{"formula": "La2Ni2Zn", "sg": "Immm", "xc": "GGA-PBEsol", "density of states N(E) averaged over approximately EF ± 0.2 eV [states/eV per atom]": 0.827, "unscreened plasma energy averaged over polarisation directions [eV]": 3.571, "bulk resistivity × MFP, directional mean [10⁻¹⁶ Ω m²]": 13.93}
{"formula": "TiMg intermetallic", "sg": "P4/nmm", "xc": "GGA-PBEsol", "c-axis resistivity scaling figure of merit (ρ0λ) [10⁻¹⁶ Ω m²]": 43.65}
{"formula": "PbCrF6", "sg": "R-3m", "xc": "r²SCAN", "total magnetic moment per atom [μB/atom]": 0.25}
{"formula": "AgSn2 intermetallic", "sg": "Fm-3m", "case": "-1.6% (111) biaxial strain", "xc": "HSEsol", "computed VBM–CBM gap [eV]": 0.00}
{"formula": "ZnSiO3", "sg": "R3c", "xc": "r²SCAN", "harmonic average of the effective mass of holes over crystal directions [m_0]": 1.985, "maximum phonon frequency at Γ (simulation cell) [cm⁻¹]": 841.8}
{"formula": "HfPdCu4 intermetallic", "sg": "F-43m", "xc": "HSE", "E_f [eV per atom]": -0.33}
{"formula": "Mg3BN3", "sg": "P4/mmm", "case": "+1.5% (001) biaxial strain", "xc": "rMS-RPBEl", "strain energy per atom [meV per atom]": 3.553, "mean in-plane stress (negative in compression) [GPa]": 3.674}
{"formula": "LaNiRuSi2 (lanthanum nickel ruthenium silicide)", "sg": "I-4m2", "case": "keeping the LaNiRuGe2 lattice", "xc": "r²SCAN", "remark": "without LO-TO splitting", "ω_max(Γ) [cm⁻¹]": 367}
{"formula": "Cd3ZnSe4", "sg": "Cm", "xc": "GGA-PBEsol", "E_f [eV per atom]": -0.58}
{"formula": "CdHgZn2S4 (cadmium mercury zinc sulfide)", "sg": "R3m", "xc": "GGA-PBEsol", "lowest ω_opt(Γ) (< 0 if imaginary) [cm⁻¹]": 26.87}
{"formula": "LuCoZn intermetallic", "sg": "Imma", "xc": "PET-OMat-S (machine-learned potential)", "bulk modulus [GPa]": 102}
{"formula": "BaIn4Bi2 intermetallic", "sg": "C2/m", "xc": "AM05", "density of states N(E) averaged over approximately EF ± 0.2 eV [states/eV per atom]": 0.492}